Calculated properties

Crystal; Space group; System; Theory; Result; expt.
Ta2WCN2; Amm2; (010) surface, film thickness 4.4 Å; DFT (PBEsol); E_surf 3.60 J m⁻²; -
ZrSnS2TeSe; -; two-dimensional (2D) nanosheet; DFT (PBEsol); ΔEf -0.76 eV atom⁻¹; -
AlInCO; P3m1; (11-20) surface, 6.9 Å film; DFT (PBEsol); valence band maximum below the vacuum level 4.93 eV; -
RuPdZnPb; P4mm; (110) surface, film thickness 11.4 Å; DFT (PBEsol); E_surf 1.02 J m⁻²; -
B1 lutetium monosulfide; -; (110) surface, film thickness 7.5 Å; WC; mean density of states in a window of roughly ±0.2 eV centred on EF 0.428 states/eV per atom; -
MgCuAl2; Cmcm; -; LDA (VWN); mean density of states in a window of roughly ±0.2 eV centred on EF 0.272 states/eV per atom; -
YInGa2Al4O12; R3; -; SevenNet-0 (machine-learned potential); "Hill shear modulus 62.90 GPa; isotropic Young's modulus in the Voigt–Reuss–Hill (VRH) scheme 170.0 GPa; maximum zone-centre phonon frequency ω_max of the modelled cell 707.0 cm⁻¹; mixing energy relative to YGaAl2O6 and InGaAl2O6 in the R32 structure -2.564 meV atom⁻¹; Poisson's ratio νH in the Hill approximation 0.351; speed of sound (longitudinal, polycrystalline) 7.314 km/s"; -
YGa4AlN6; P3m1; -; r2SCAN meta-GGA; "calculated maximum gap around the Fermi energy 2.329 eV; calculated HOMO-LUMO energy gap ΔEHL 2.329 eV"; -
WMoSe2Te2; Pm; Fe substituting for Mo, 1 in 4; rev-vdW-DF2; "cell parameter a 5.884 Å; lattice constant b 3.437 Å; unit-cell edge length c 7.090 Å; avg. dopant–NN distance (6 neighbors) 2.525 Å; lattice volume change on a per-atom basis -0.925 %"; -
Mg4AsBr3Cl2; P-62m; -; DFT (PBEsol); calculated energy gap 1.98 eV; -
ordered AgTiSi0.5Ge0.5; Pmn2_1; neutral Si-on-Ag antisite (Si_Ag) (next to 2 Ag, 3 Ge, 1 Si and 6 Ti), 24-atom supercell; r2SCAN meta-GGA; "average outward displacement of the defect's nearest neighbors -0.053 Å; largest displacement of a host atom 0.166 Å"; -
perovskite barium zirconium trisulfide; Pnma; (001) surface, film thickness 6.9 Å; HSE06@PBE; EA 3.82 eV; -
ordered MgAl0.5In0.5; P2/m; -; DFT-LDA; mean density of states in a window of roughly ±0.4 eV centred on EF 0.407 states/eV per atom; -
Pd7Ga3; C2/m; (010) surface, film thickness 8.2 Å; vdW-DF; E_vac − EF 4.56 eV; -
GeSi3C3Sn; R3m; -; r2SCAN meta-GGA; mean density of states in a window of roughly ±0.2 eV centred on EF 0.121 states/eV per atom; -
Si3Ge2Sn; Imm2; -; r2SCAN meta-GGA; average electron effective mass 0.27 m_0; -
In3As2Sb; I-4m2; (100) surface, 6.6 Å film; DFT (PBEsol); calculated lowest direct bandgap 0.692 eV; -
ZrPtS2Se2; P-3m1; Se-site P (P_Se) (next to 3 Zr), sublattice concentration 1/16; PBE+D3(BJ); "cell parameter a 3.660 Å; unit-cell edge length c 21.49 Å; avg. dopant–NN distance (3 neighbors) 2.555 Å; lattice volume change on a per-atom basis -1.008 %"; -
In2SeS; R3m; -; PBE+D3(BJ); "cell parameter a 3.960 Å; unit-cell edge length c 48.99 Å"; -
rock-salt zirconium(IV) carbide; Fm-3m; (001) surface, film thickness 14.0 Å; DFT (PBEsol); E_surf 1.81 J m⁻²; ZrC (Fm-3m): mean surface energy = 0.9 J/m²
MgHgZn2S4; P3m1; (11-20) surface, 5.9 Å film; DFT (PBEsol); calculated energy gap 2.20 eV; -
TiGeSi; Fdd2; -; optB86b-vdW; mean density of states in a window of roughly ±0.2 eV centred on EF 0.363 states/eV per atom; -
Fe5Co2; Fmmm; Co-site Pt (Pt_Co), biaxially strained by +1.2% in the (001) plane ({110} in cubic notation), 12.5% replaced by platinum; DFT (PBE); "mean density of states in a window of roughly ±0.4 eV centred on EF 0.949 states/eV per atom; spin polarisation near the Fermi level -25.73 %; net spin magnetic moment per cell 62.78 Bohr magnetons; maximum spin magnetic moment on a single atom 2.679 Bohr magnetons"; -
Mg2SnSiN4; I-4; (100) surface, 11.8 Å film; revPBE; calculated energy gap 0.20 eV; -